Simulation summary

When HfGeO4 (Pmmm) is calculated with MACE-MPA-0 (machine-learned potential), the GH is 97.22 GPa, the VRH Young's modulus is 249.1 GPa, the ν_VRH is 0.281, the longitudinal sound velocity vl (polycrystalline) is 6.448 km/s, the aggregate shear-wave velocity VS is 3.558 km/s and the Debye temperature ΘD from the average sound velocity is 525.2 K.
When CsCoO2 (Cmce) is calculated with PBE+U, the volume is 20 A^3/atom.